{"formula": "the gas-phase dissociative ionization e⁻ + LaCl2(NiPr2) → LaCl2⁺ + NiPr2 + 2 e⁻", "xc": "ωB97M-V//ωB97X-D3(BJ)", "remark": "not checked against measurements", "thermodynamic energy threshold E_thr at 0 K [eV]": 9.74}
{"formula": "breakdown of CHC already adsorbed on rhodium (100) into CH* and adsorbed C", "xc": "RPBE//rev-vdW-DF2", "barrier height from the adsorbed reactant to the transition state [eV]": 1.21}
{"formula": "supported Zn_2 cluster on 1L PtSe2 (1T polytype)", "case": "most stable configuration found, no reaction with the surface", "xc": "rev-vdW-DF2", "remark": "the same calculation in r2SCAN+rVV10 missed its lab check", "energy released per atom when isolated adatoms aggregate into the cluster (positive if exothermic) [eV]": 0.08, "detachment energy of one atom to an isolated adatom [eV]": 0.16, "energy per atom relative to the bulk metal [eV]": 0.84, "per-atom atomization energy of the supported cluster, to free atoms and the bare surface [eV]": 0.27}
{"formula": "hydroxylated (101) face of α-cristobalite SiO2 with 4.9 OH nm⁻² present as single silanols", "case": "band of the Si-O stretch of O bonded to Ru and Si (mixed with the bend of CH bonded to two C and Ru; C-C stretch of CH bonded to two C and Ru; 2 modes per cell) at the reacting site before the step O-Ru(C5H5)* + H2O → O-Ru(OH)* + CpH (earlier: RuCp2 binds at O-H and loses Cp as CpH), 1.6 nm² per periodic cell", "xc": "DFT-PBEsol", "remark": "such values missed their lab check in r2SCAN+rVV10", "ω_harm (intensity-weighted mean) [cm^-1]": 989}